When BiFr₉Sb₂ (Immm, orthorhombic) is calculated with hybrid DFT (HSE06), the energy of mixing ΔE_mix (reference states: Fr₃Bi and Fr₃Sb, both in space group Fm-3m) is 0.272 meV/atom.